DFT results

RPBE run on C at the asymmetric 35.4° grain boundary (1 -4 1)/(-11 -4 5) (Σ27) in fcc Cu, lowest arrangement found, 4.92 solute atoms per nm² (remark: not checked against measurements; a lower structure may exist) finished: Ē_seg per solute atom from the most stable bulk Cu site, negative if bound = -1.09 eV